Computed values

Formula	Space group	Theory	Energy per atom referenced to the P-4m2 structure [meV/atom]
cadmium zinc telluride (CdZnTe<sub>2</sub>)	R3m	PBEsol	6.88